compound & symmetry & method & result \\
\hline
Ac2SF4 & R-3m & r²SCAN & electric field gradient V_zz at Ac 18.7 ×10²¹ V/m²; η_Q(Ac) 0.00; electric field gradient V_zz at S -1.57 ×10²¹ V/m²; η_Q(S) 0.00; magnitude of C_Q(S) 2.64 MHz; highest ν_NQR(S) 1.32 MHz \\
FeMnMo & R-3m & r²SCAN & saturation magnetization 0.21 T; spin polarization at E_F -18 % \\
Pt6VHf & P4/mmm & r²SCAN & net magnetization 0.2 μB per atom \\
Sn6Pd2Co & P2_1/c & r²SCAN & average QTAIM atomic volume of Co 14.2 Å^3; average QTAIM atomic volume of Pd 20.4 Å^3; average QTAIM atomic volume of Sn 22.7 Å^3 \\
KNaCmTaO5 & P4/nmm & r2SCAN shifted to the HSE06 gap & zero-frequency electronic refractive index 1.86; electronic dielectric constant 3.46; index of refraction n for 589 nm light 1.89; zero-frequency electronic birefringence Δn(0) 0.011; double refraction for 589 nm light 0.014; Abbe number 42 \\
Ca6Sb2AsP & P2_1/c & r2SCAN+rVV10 & As 4p orbital occupancy per atom 5.0; occupied As 4p band centre relative to the VBM -1.27 eV; P 3p orbital occupancy per atom 5.0; occupied P 3p band centre relative to the VBM -1.42 eV \\
Na3Pm2AcS6 & C2/m & r2SCAN+rVV10 & energy separation between the two highest valence bands 0.00 eV \\
Zr6Fe7Al16 & Fm-3m & r²SCAN & bare plasma frequency ω_pl 2.04 eV; RMS Fermi velocity 2.33 ×10⁵ m/s; interconnect figure of merit ρλ 29.6 ×10⁻¹⁶ Ω m²; transport spin polarization 16 % \\